Computed values

Crystal	Symmetry	Theory	Remark	Formation energy [eV atom⁻¹]
ZrTiNi2Cu2In2	P-4m2	MACE-MPA-0 (machine-learned potential)	-	-0.29
SnSi₃CGe₃	Pmm2	HSE06 hybrid DFT	-	0.21
KAlS2	C2/c	r2SCAN meta-GGA	-	-1.51
ZnCdGe₂As₄	I4̄	HSE06 hybrid DFT	-	-0.19
BaScIn2	P4/mmm	HSE06 hybrid DFT	-	-0.46
InAgZr₂	Cmmm	DFT-LDA	-	-0.26
ZnMg₄O₅	R3̄m	BLYP	doubtful: it includes the strain energy of another functional's geometry	-2.55
Cd3HgZn2TeSe5	Cm	HSE06 hybrid DFT	-	-0.68